First-principles data

When a N_i center in ordered Mg0.25Zn0.75Se (P-43m, cubic) (chemically ordered alloy) is calculated with DFT-HSE06, the minimum N–Se interatomic distance in charge state +1 is 1.73 angstrom, the minimum N–Se interatomic distance in charge state 0 is 1.83 angstrom and the minimum N–Zn interatomic distance in charge state -1 is 1.94 angstrom.